| formula | system | theory | remark | result |
|---|---|---|---|---|
| a shorted capacitor of polar (Pca21) HfO2 (111) between Ru(0001) electrodes | 6 cation planes thick, hcp Ru strained to fit the film, abrupt single-domain model, polarization counted from cubic fluorite, with 1/2 N added for each outermost cation at its top interface, polarized toward the top interface, planes counted from the interface that the polarization points away from | r2SCAN+rVV10 | not checked against measurements | DOS at the Fermi level in cation layer 1 0.089 per eV per cation; DOS at the Fermi level in cation layer 2 0.0045 per eV per cation; DOS at the Fermi level in cation layer 3 0.00022 per eV per cation; DOS at the Fermi level in cation layer 4 0.00015 per eV per cation; DOS at the Fermi level in cation layer 5 0.0029 per eV per cation; DOS at the Fermi level in cation layer 6 0.059 per eV per cation |
| shorted metal-ferroelectric-metal structure of Pca2_1 ZrO₂(001) with Ti-terminated TiC(111) as top and bottom electrodes | thickness 8 cation planes, NaCl-type TiC strained to the film, abrupt single-domain model, cubic fluorite as the polarization reference, plane index starting at the interface that P points away from | r2SCAN+rVV10 | not checked against measurements; the film became distorted at an interface | DOS at the Fermi level in cation layer 1 0.19 per eV per cation; DOS at the Fermi level in cation layer 2 0.026 per eV per cation; DOS at the Fermi level in cation layer 3 0.0047 per eV per cation; DOS at the Fermi level in cation layer 4 0.0020 per eV per cation; DOS at the Fermi level in cation layer 5 0.0065 per eV per cation; DOS at the Fermi level in cation layer 6 0.071 per eV per cation |
| a shorted capacitor of wurtzite AlN (0001) between Pt(111) electrodes | 8 cation planes thick, fcc Pt strained to fit the film, abrupt single-domain model, with 1 N removed and 1 O added for each outermost cation at its top interface, polarized toward the top interface, planes counted from the interface that the polarization points away from | r2SCAN+rVV10 | not checked against measurements; an electrode reconstructed | DOS at the Fermi level in cation layer 1 0.0070 per eV per cation; DOS at the Fermi level in cation layer 2 0.0010 per eV per cation; DOS at the Fermi level in cation layer 3 0.00011 per eV per cation; DOS at the Fermi level in cation layer 4 1.3e-05 per eV per cation; DOS at the Fermi level in cation layer 5 2e-05 per eV per cation; DOS at the Fermi level in cation layer 6 0.00015 per eV per cation |
| wurtzite-type ZnO(0001) capacitor with C-terminated TaC(111) electrodes at zero bias | d = 8 cation planes, B1-phase TaC strained to be commensurate with the film, one domain, abrupt junctions, P pointing toward higher plane numbers | r2SCAN+rVV10 | not checked against measurements | DOS at the Fermi level in cation layer 1 0.044 per eV per cation; DOS at the Fermi level in cation layer 2 0.040 per eV per cation; DOS at the Fermi level in cation layer 3 0.022 per eV per cation; DOS at the Fermi level in cation layer 4 0.0095 per eV per cation; DOS at the Fermi level in cation layer 5 0.0033 per eV per cation; DOS at the Fermi level in cation layer 6 0.0011 per eV per cation |
| shorted Mo(110)/w-Al₀.₆₇Sc₀.₃₃N(0001)/Al(111) stack, listed bottom/film/top | 8 cation planes thick, ordered alloy with zigzag chains of the rarer cation, bcc Mo and fcc Al strained to fit the film, abrupt single-domain model, polarized away from the top interface, planes counted from the interface that the polarization points away from | r2SCAN+rVV10 | not checked against measurements; an electrode reconstructed | DOS at the Fermi level in cation layer 1 0.026 per eV per cation; DOS at the Fermi level in cation layer 2 0.0031 per eV per cation; DOS at the Fermi level in cation layer 3 0.00045 per eV per cation; DOS at the Fermi level in cation layer 4 9.9e-05 per eV per cation; DOS at the Fermi level in cation layer 5 0.00026 per eV per cation; DOS at the Fermi level in cation layer 6 0.0013 per eV per cation |
| Ni(001)/Pca2_1-Hf₀.₅Zr₀.₅O₂(001)/Ni(001) junction in short circuit | thickness: 4 cation planes, alloy: ordered, electrodes: fcc Ni strained to the film, model: abrupt single-domain, P reference: cubic fluorite, plane numbering: along P | r2SCAN+rVV10 | not checked against measurements | DOS at the Fermi level in cation layer 1 0.036 per eV per cation; DOS at the Fermi level in cation layer 2 0.0025 per eV per cation; DOS at the Fermi level in cation layer 3 0.0045 per eV per cation; DOS at the Fermi level in cation layer 4 0.072 per eV per cation |
| wurtzite-type Al₀.₆₇Sc₀.₃₃N(0001) capacitor with Ti-terminated TiN(111) electrodes at zero bias | 8 cation planes thick, ordered alloy with zigzag chains of the rarer cation, rock-salt TiN strained to fit the film, single domain, with Al in place of the metal of the electrode's first plane at its top interface, polarized away from the top interface, planes counted from the interface that the polarization points away from | r2SCAN+rVV10 | not checked against measurements; the electrode is strained by up to 5.6%; an interface reacted | DOS at the Fermi level in cation layer 1 0.021 per eV per cation; DOS at the Fermi level in cation layer 2 0.010 per eV per cation; DOS at the Fermi level in cation layer 3 0.00094 per eV per cation; DOS at the Fermi level in cation layer 4 0.00021 per eV per cation; DOS at the Fermi level in cation layer 5 0.00033 per eV per cation; DOS at the Fermi level in cation layer 6 0.0016 per eV per cation |
| m-phase (P21/c) ZrO₂(001) capacitor with Ir(110) top and bottom electrodes shorted together | 8 cation planes thick, clamped to the polar phase's lattice, twofold axis a along the polar phase's long axis, fcc Ir strained to fit the film, abrupt single-domain model, planes counted from an interface, mean of both sides | r2SCAN+rVV10 | not checked against measurements | DOS at the Fermi level in cation layer 1 0.0655 per eV per cation; DOS at the Fermi level in cation layer 2 0.0034 per eV per cation; DOS at the Fermi level in cation layer 3 0.00019 per eV per cation; DOS at the Fermi level in cation layer 4 9.3e-06 per eV per cation |
| a shorted capacitor of polar (Pca21) Hf0.5Zr0.5O2 (111) between Ir(111) electrodes | 6 cation planes thick, ordered alloy, fcc Ir strained to fit the film, abrupt single-domain model, polarization counted from cubic fluorite, with 1/2 F added for each outermost cation at its top interface, polarized away from the top interface, planes counted from the interface that the polarization points away from | r2SCAN+rVV10 | not checked against measurements | DOS at the Fermi level in cation layer 1 0.027 per eV per cation; DOS at the Fermi level in cation layer 2 0.0013 per eV per cation; DOS at the Fermi level in cation layer 3 8.1e-05 per eV per cation; DOS at the Fermi level in cation layer 4 0.00019 per eV per cation; DOS at the Fermi level in cation layer 5 0.0041 per eV per cation; DOS at the Fermi level in cation layer 6 0.072 per eV per cation |
| wurtzite-phase Zn₀.₆₇Mg₀.₃₃O (0001) layer between two grounded Hf (0001) contacts | 8 cation planes thick, ordered alloy with zigzag chains of the minority cation, hcp Hf strained to the film, single domain, planes numbered from the interface P points away from | r2SCAN+rVV10 | not checked against measurements; an interface reacted | DOS at the Fermi level in cation layer 1 0.11 per eV per cation; DOS at the Fermi level in cation layer 2 0.0052 per eV per cation; DOS at the Fermi level in cation layer 3 0.00098 per eV per cation; DOS at the Fermi level in cation layer 4 0.00083 per eV per cation; DOS at the Fermi level in cation layer 5 0.0011 per eV per cation; DOS at the Fermi level in cation layer 6 0.0044 per eV per cation |
| shorted metal-ferroelectric-metal structure of Pca2_1 ZrO₂(001) with O-terminated RuO₂(100) as top and bottom electrodes | 8 cation planes thick, rutile RuO2 strained to fit the film, abrupt single-domain model, polarization counted from cubic fluorite, polarized from bottom to top, with one O moved from the film's outermost layer into the electrode at the bottom interface, one per 80 Å², neutral cell, planes counted from the interface that the polarization points away from | r2SCAN+rVV10 | not checked against measurements; an electrode reconstructed; the film's middle turned into the tetragonal phase | DOS at the Fermi level in cation layer 1 0.027 per eV per cation; DOS at the Fermi level in cation layer 2 0.0018 per eV per cation; DOS at the Fermi level in cation layer 3 0.00018 per eV per cation; DOS at the Fermi level in cation layer 4 1.3e-05 per eV per cation; DOS at the Fermi level in cation layer 5 1.1e-05 per eV per cation; DOS at the Fermi level in cation layer 6 0.00013 per eV per cation |
| wurtzite-type AlN(0001) capacitor with O-terminated IrO₂(101) electrodes at zero bias | 8 cation planes thick, rutile IrO2 strained to fit the film, single domain, polarized from bottom to top, with one N vacancy in the outermost layer at the bottom interface, one per 50 Å², neutral cell, planes counted from the interface that the polarization points away from | r2SCAN+rVV10 | not checked against measurements; an electrode reconstructed | DOS at the Fermi level in cation layer 1 0.0072 per eV per cation; DOS at the Fermi level in cation layer 2 0.00042 per eV per cation; DOS at the Fermi level in cation layer 3 4.5e-05 per eV per cation; DOS at the Fermi level in cation layer 4 7.7e-06 per eV per cation; DOS at the Fermi level in cation layer 5 2.1e-05 per eV per cation; DOS at the Fermi level in cation layer 6 0.00022 per eV per cation |